{"formula": "(101) surface of α-cristobalite SiO2 with 4.9 Q³ silanols per nm²", "case": "reaction Ge-O-H* + InMe3 → Ge-O-InMe2* + CH4 (next cycle's ligand exchange; following O-H* + GeCl4 → O-GeCl3* + HCl and then O-GeCl3* + H2O → O-GeCl2(OH)* + HCl and then O-GeCl2(OH)* + H2O → O-GeCl(OH)2* + HCl and then O-GeCl(OH)2* + H2O → O-Ge(OH)3* + HCl; the grafted Ge is bonded to one O of the surface), periodic cell with a 1.63 nm² cross section", "xc": "transition-state theory on r2SCAN+rVV10", "remark": "this method missed its lab check on barriers", "base-10 logarithm of the forward reaction rate constant (s⁻¹) from the adsorbed complex at 300 °C": 7.8, "base-10 logarithm of the forward reaction rate constant (s⁻¹) from the adsorbed complex at 400 °C": 8.5}